Q: What does HSE06+D3(BJ) give for Sn₂HfS₃Se₃ (#156)?
A: The CBM effective mass is 0.45 m₀.

Q: What does HSE06 give for TlNO₃ (thallium(I) nitrate) (#160)?
A: The CBM effective mass is 1.49 m₀.

Task: estimate the r²SCAN+rVV10 result for NiMoF₆ (nickel molybdenum fluoride) (#148) (remark: doubtful).
Answer: CBM effective mass 7.64 m₀

Task: estimate the PBEsol result for Sc₃LuO₆ (scandium lutetium oxide) (#156).
Answer: CBM effective mass 1.06 m₀

Task: estimate the GAM result for CuGaC₄P₂N₂ (#35).
Answer: CBM effective mass 1.65 m₀

Q: What does r²SCAN give for CdIn₂PbO₆ (cadmium indium lead oxide) (#146)?
A: The CBM effective mass is 0.16 m₀.

Task: estimate the HSE06 result for Ba2IrH5 (I4mm) (remark: doubtful).
Answer: CBM effective mass 0.85 m₀

Q: What does PBEsol+D3(BJ) give for ordered K₀.₅Rb₀.₅MgAgTe₂ (#21)?
A: The CBM effective mass is 0.16 m₀.

Q: What does r²SCAN give for Mg₂AgInSe₄ (magnesium silver indium selenide) (#121)?
A: The CBM effective mass is 0.17 m₀.

Q: What does LDA give for ordered Rb₀.₅K₀.₅Se₀.₅S₀.₅ (#156)?
A: The CBM effective mass is 0.37 m₀.

Q: What does TASK give for BaSeI (#71) (remark: doubtful)?
A: The CBM effective mass is 1.22 m₀.

Q: What does PBEsol give for ordered Mg₀.₇₅Zn₀.₂₅Se₀.₅Te₀.₅ (#160)?
A: The CBM effective mass is 0.14 m₀.